compound	symmetry	system	theory	remark	result
gas-phase dissociation CoMe(CO)3⁻ → Co(CO)3 + CH3⁻	-	-	ωB97M-V//ωB97X-D3(BJ)	not checked against measurements; the double hybrid and the other functionals disagree	ΔE of dissociation at 0 K 3.02 eV
monoclinic HfO2	P21/c	F on O's site next to N on O's site, in its lowest form at each charge	HSE06	the pair may not be bound; the supercell may bias an open shell's anisotropy; not checked against measurements	dE_f/dε_∥ ((001) biaxial strain, tension positive, charge state +3, E_F = E_VBM) -19 meV/%; strain sensitivity of the charged-state formation energy at the VBM, q = +3, uniaxial tensile stress along [100], signed per unit tensile strain 48 meV/%
reduced-density amorphous InGaZnO4 (ρ = 5.24 g cm⁻³)	-	Zn atom (bonded to 4 O; 3.09 Å from the defect) at an O vacancy holding one H (charge +1; as H on metal; the missing O was bonded to 2 Ga and 1 Zn; nearest metals Ga at 1.8 Å, Zn at 2.0 Å, Ga at 2.7 Å, Zn at 3.1 Å and Zn at 3.6 Å)	r2SCAN	such values missed their lab check; a learned potential made the glass	C_Q(⁶⁷Zn) 39.2 MHz; η_Q 0.59
N_O in amorphous Ga-Zn oxide (Ga:Zn = 1:5)	-	at an O site originally bonded to Ga at 1.82 Å, Zn at 1.94 Å, Zn at 2.07 Å, Zn at 2.11 Å	HSE06	a learned potential made the glass; not checked against measurements, and a related check on crystals missed; a single hole may be bound too weakly; one site in one model; includes a lasting rearrangement of the glass	donor level (+/0) below E_c 0.68 eV; acceptor level (0/−) below E_c 1.15 eV; donor level (+/0) above E_v 1.89 eV; acceptor level (0/−) above E_v 1.42 eV
organosilicate glass (SiCOH) with one methyl group to each Si (modelled as Si22C22O33H66)	-	one He atom, at one cell's lowest site, centred 2.59 Å from the nearest atom of the undisturbed glass, closest contact He to H 2.67 Å	PBE0-D3(BJ) on r2SCAN+rVV10 geometries	not checked against measurements; the glass is a bond-switching model	ΔE_sol (free gas → dissolved state, negative if exothermic) -0.04 eV
(001) face of silicon (2×1 structure, rest of the surface covered with H)	-	gain peak (mostly the symmetric Si-H stretch of SiH3 bonded to Ge) in the infrared difference spectrum (after less before, reacting groups only, field normal to the surface, 20 cm-1 line width) of the step Si2H6(g) → SiH3* + SiH3* (at the two atoms of one dimer (bare Ge and bare Ge)), 2.4 nm² cell	r2SCAN+rVV10	not checked against measurements; this method's intensities are noisy on Si and Ge, and weak ones by twofold or more; the product may have lower forms	infrared intensity per cell of a single line as high as the gain peak 50 km/mol
NiCp adsorbed on Si-terminated NiSi2(111)	-	-	r2SCAN+rVV10//rev-vdW-DF2	the same calculation in rev-vdW-DF2 missed its lab check	E_form (ref. Ni(s), CH4(g), H2(g)) 5.27 eV
amorphous Al2O3 with a surface fluorine concentration of 7.2 at./nm²	-	band of the Al-F stretch of F bonded to Al (the higher in wavenumber of 2 such; one mode per cell), 1.1 nm² cell	r2SCAN+rVV10	not checked against measurements; one small patch, and a learned potential made the glass	integrated IR absorption intensity per cell, polarised along the surface normal 23 km/mol
cubic trimolybdenum silicide (Mo3Si)	Pm-3n	Si_Mo–V_Mo defect complex	RPBE	the same calculation in r2SCAN missed its lab check on diffusion in compounds	migration energy barrier 1.47 eV; diffusion activation energy Q, E_f + E_m, stoichiometric composition at 300 °C 4.88 eV
decomposition of surface-bound CH3CH2CHC to surface-bound CH3CHCHC and hydrogen adatom on W(110)	-	-	harmonic transition-state theory on RPBE//rev-vdW-DF2	-	log10 k_fwd (s⁻¹) at 200 °C 9.8; log10 k_fwd (s⁻¹) at 300 °C 10.4; log10 k_fwd (s⁻¹) at 400 °C 10.8; log10 of the reverse rate constant in s⁻¹ at 300 °C, per site at unit coverages 6.8
TiN(111), with a full layer of O in the places of the next N, and H on one O in three	-	Cl atom (bonded to Hf; accepting an H bond from O; one of 4 alike) of intact adsorbed HfCl4, coverage 1.08 per nm²	r2SCAN on r2SCAN+rVV10 geometries	an idealized termination	net Bader charge of the chlorine atom in the ground state -0.63 e; Bader charge of Cl with the core hole (hole charge included) 0.04 e; adsorbate Bader electron gain in the core-hole state (overstates charge transfer) 0.41; range of initial-state Cl 2p3/2 core-level shifts among like atoms (max − min) 0.38 eV
CuAu-ordered Ga0.5Al0.5As	P-4m2	Er-for-Al substitution, an ordered alloy, with the pure elements as reservoirs	r2SCAN with HSE06 band edges	the guest's 4f shell is frozen; not checked against measurements	midgap formation energy -0.15 eV; energetically most favorable charge state, Fermi level halfway between VBM and CBM 0.00 e
monoclinic (P21/c) Hf0.5Zr0.5O2 with Si on 3.12% of the cation sites and uncompensated vacancies on 1.56% of the O sites	-	stress-free, one quasi-random Zr16Hf15SiO63 cell	PBEsol	not checked against measurements	relative energy with respect to the ferroelectric Pca2_1 phase -39.5 meV per formula unit
Lu-substituted wurtzite AlN (16.7% cation-site substitution)	-	(0001) film at +2% biaxial strain, one quasi-random Al40Lu8N48 cell	r2SCAN	not checked against measurements	c-axis longitudinal speed of sound under open-circuit conditions 7.97 km s⁻¹
two-atom system of uncharged H and Cl in free space	-	lowest electronic state found, head-on collision, by centre-of-mass energy	scalar-relativistic Hartree-Fock	not checked against measurements	minimum interatomic separation R_min in a collision at 1 eV 0.916 angstrom; minimum interatomic separation R_min in a collision at 3 eV 0.867 angstrom; minimum interatomic separation R_min in a collision at 10 eV 0.760 angstrom; minimum interatomic separation R_min in a collision at 30 eV 0.612 angstrom; minimum interatomic separation R_min in a collision at 100 eV 0.4178 angstrom; minimum interatomic separation R_min in a collision at 300 eV 0.244 angstrom
amorphous indium-zinc oxide (1:1 In:Zn)	-	O atom (bonded to 4 In; 2.99 Å from the defect) at an O vacancy holding one H (charge +1; as H on metal; the missing O was bonded to 4 In; nearest metals In at 2.1 Å, In at 2.1 Å, In at 2.4 Å, In at 2.5 Å and In at 3.6 Å)	r2SCAN	such values missed their lab check; a learned potential made the glass; the sign means little, as η is near 1	¹⁷O quadrupolar coupling constant C_Q 0.93 MHz; η_Q 0.99
bare Cu(111)	-	Ge atom (in F3Ge; bonded to 3 F, and to Cu of the surface) of reacted GeF4 (split into F3Ge (on Cu) and F (on Cu)), coverage 1.14 per nm²	r2SCAN+rVV10	other products may be lower	d_min(Ge–F) 1.72 angstrom; longest Ge–F bond 1.81 angstrom; distance from adsorbate Ge to the bonded surface Cu atom 2.31 angstrom; height h above the top non-H atom of the adsorbate-free slab 2.2 angstrom
amorphous SiO2 with a surface OH density of 4.1 nm⁻²	-	O atom (in a molecule with no bond to the surface; bonded to C; one of 2 alike) of intact adsorbed CoCp(CO)2, coverage 0.69 per nm²	HSE06 ΔSCF on r2SCAN+rVV10 geometries	its lab check passed, but had no case like this; one small patch, and a learned potential made the glass; the surface is metastable, as it has a lower form	E_B(O 1s) (adsorbate-free surface E_vac = 0, calibrated to one experimental line) 538.84 eV; O 1s binding energy shift relative to the substrate peak 0.67 eV
clean CoSi2(111) surface with Si-Co-Si trilayer termination	-	tetrakis(dimethylamido)hafnium adsorbed, 1.10 nm² cell	RPBE//r2SCAN+rVV10	not checked against measurements	molecular adsorption energy (negative if bound) -0.08 eV
the gas-phase ligand exchange SiH2Cl2 + AlI3 → SiH2ClI + AlClI2	-	-	transition-state theory with Eckart tunneling on CCSD(T)//ωB97X-D3(BJ)	not checked against measurements; its basis overbinds saddles with such heavy atoms, so the barrier is probably too low	log10 k at 100 °C (high-pressure limit, k in cm³ molecule⁻¹ s⁻¹) -22.2; log10 k at 200 °C (high-pressure limit, k in cm³ molecule⁻¹ s⁻¹) -20.7; log10 k at 300 °C (high-pressure limit, k in cm³ molecule⁻¹ s⁻¹) -19.6; log10 k at 400 °C (high-pressure limit, k in cm³ molecule⁻¹ s⁻¹) -18.9
zinc-blende gallium(III) phosphide	-	-	PBEsol (partly with r2SCAN force constants) + Boltzmann transport (3- and 4-phonon scattering)	only informally compared with measurements	phonon thermal conductivity of the isotopically pure crystal at room temperature 109 W m⁻¹ K⁻¹
gas-phase reaction SF → S + F	-	-	PBE0-D3(BJ)	not checked against measurements	bond dissociation enthalpy (BDE) at 298 K 350.9 kJ mol⁻¹; entropy of reaction at 298 K and 1 bar 101 J/(mol K)
Er-substituted wurtzite GaN (25% cation-site substitution)	-	stress-free, one quasi-random Ga36Er12N48 cell, lowest unconstrained path found for polarization reversal in 48 formula units	PBEsol	not checked against measurements	ΔE_sw (switching barrier) 89.2 meV per formula unit
CHCCH + O → CHCC + OH reaction with all species adsorbed on Mo(321)	-	-	rev-vdW-DF2	this method missed its lab check	E_act vs. separately adsorbed reactants 1.38 eV
Ga2O3 in the amorphous phase	-	O atom (bonded to 3 Ga at 1.83 to 2.19 Å) (the higher in coupling of 2 such), defect-free, quenched sample 3	r2SCAN	such values missed their lab check; a learned potential made the glass	¹⁷O quadrupolar coupling constant C_Q 4.96 MHz; η_Q 0.56
clean ruthenium (0001) surface	-	tricarbonyl(trimethylenemethane)ruthenium adsorbed on a full inhibitor layer of 2,2,6,6-tetramethyl-3,5-heptanedione (enol) (bound by Hthd → C11H19O2* + ½ H2; 1.9 per nm²), 1.57 nm² cell	r2SCAN+rVV10	the adsorbed precursor has a lower state, perhaps behind a barrier	d_min(H_molecule–C_inhibitor) 2.67 angstrom; precursor Ru height above the top non-hydrogen atom of the undisturbed layer 2.3 angstrom; net Bader charge of the adsorbed molecule -0.01 e
HfI4 on clean C54-TiSi2(001)	-	coverage 0.64 per nm², intact	optB88-vdW	not checked against measurements; the thin slab distorts; the surface is metastable, as it has a lower form	adsorption energy (negative if bound) -4.63 eV
supported Mg_4 cluster on a single layer of WSe2	-	unreacted with the surface	HSE06+D3(BJ)//r2SCAN+rVV10	the same calculation in r2SCAN+rVV10 missed its lab check	energy of the heaped or upright form less the flat-lying form 0.13 eV
OH-terminated amorphous TiO2 (4.1 OH nm⁻²)	-	reaction [C6H5N]H* + Hf(NMe2)4 → [C6H5N]Hf(NMe2)3* + HNMe2 (Hf(NMe2)4 = tetrakis(dimethylamido)hafnium) at a full inhibitor layer of aniline (bound by aniline + OH* → C6H6N* + H2O; 2.7 per nm²), less one molecule per cell,, 1.46 nm² cell	rev-vdW-DF2//r2SCAN+rVV10	not checked against measurements; one patch of a glass that a learned potential made	transition-state energy referenced to the reactants at infinite separation -0.41 eV; reaction barrier from the adsorbed state 1.52 eV; E(adsorbed products) − E(separated reactants) -1.13 eV; E(separated products) − E(separated reactants) -0.65 eV
Sc in place of Ga paired with a vacancy of N at the 180° domain wall on (10-10) in wurtzite GaN	-	the zigzag inversion boundary IDB*, charge +1, defect at (0.333, 0.667, 0) and (-0.333, 0.333, 0) of the non-polar parent's cell, one defect per 99 Å² of wall	PBEsol on r2SCAN+rVV10 geometries	not checked against measurements; uncorrected for its images' field, which can attract the wall	defect binding energy at the domain wall, where positive values favour binding 0.382 eV; energy difference between the two domains (absolute value) 0.000 eV
bond scission in a free BCl3(AsH3) molecule to form BCl3 and AsH3	-	-	PBE0-D3(BJ)//ωB97X-D3(BJ)	not checked against measurements	bond cleavage energy at 0 K 0.05 eV
the gas-phase reaction SiF4 → SiF3 + F	-	-	ωB97M(2)//PBE0-D3(BJ)	-	molar reaction enthalpy at 298 K 675.5 kJ mol⁻¹